Simulation summary

We ran r2SCAN meta-GGA on the (101) facet of tetragonal Br₂Cl₄PdTl₂ in I4/mmm (11.3-Å-thick slab) and found that its IP is 7.0 eV.
When an antimony-for-niobium substitution in Heusler AlCo₂Nb in Fm-3m (sublattice concentration 1/8) is calculated with GGA-PBEsol, the ΔE_sub is 1.3 eV.